Crystal & Method & Remark & Intrinsic (phonon-limited) resistivity ρ at 295 K [uOhm cm] & Electron mean free path λ at 295 K, from the ρλ product and the phonon-limited resistivity [nm] \\
\hline
face-centered cubic lanthanum & RPBE + Boltzmann transport with electron-phonon scattering & the structure isn't fully relaxed; the lattice has imaginary phonons at 295 K in one or more functionals; the mean free path is too short for Boltzmann transport to be reliable & 87.0 & 0.983 \\
Heusler CuRh2Sn & r2SCAN + Boltzmann transport with electron-phonon scattering & this method missed its lab check & 4.64 & 29.0 \\